Computed values

r2SCAN meta-GGA run on orthorhombic CoCuNi [Imm2], biaxial ε_∥ = +3%, (100) plane finished: mean density of states in a window of roughly ±0.2 eV centred on E_F = 0.997 states/eV per atom, average v_F = 2.791 10⁵ m/s, spin polarisation in the vicinity of the Fermi level = -71.47 %, largest atomic spin magnetic moment = 1.951 Bohr magnetons
DFT (PBE) run on CoNiSi2 [Pmm2], -1.5% uniaxial strain along [001] finished: mean density of states in a window of roughly ±0.2 eV centred on E_F = 0.377 states/eV per atom, average v_F = 3.874 10⁵ m/s, spin polarisation in the vicinity of the Fermi level = -26.30 %, largest atomic spin magnetic moment = 0.323 Bohr magnetons
DFT (PBEsol) run on Ag2Cu2Al [R3m], +3.6% uniaxial strain along [0001] (remark: doubtful: the k-mesh, or the interpolation on it, may be too coarse) finished: mean density of states in a window of roughly ±0.2 eV centred on E_F = 0.298 states/eV per atom
WC run on hexagonal AsCuF₃Li₄ [P6/mmm] finished: mean density of states in a window of roughly ±0.2 eV centred on E_F = 0.453 states/eV per atom